## cubic Li5 O1 P1 (F$\bar{4}$3m)
PBE+D3 results
reciprocal of the direction-averaged inverse hole effective mass: 0.338 mₑ

## tetragonal S2 Sc2 Se1 (I$\bar{4}$m2)
WC results
computed electronic band gap: 0.33 eV

## monoclinic Hf1 Pt1 S2 Te2 (Pm), -2% (001) biaxial strain
rev-vdW-DF2 results
D(E) averaged from about 0.2 eV below to about 0.2 eV above E$_F$: 0.237 states/eV per atom
strain energy per atom: 5.661 meV per atom
average in-plane normal stress (+ tensile, − compressive): -1.851 GPa

## monoclinic Au4 Cu3 Pd1 Sn4 (C2/m), at a pressure of 3 GPa
DFT-r2SCAN results
computed electronic band gap: 0.00 eV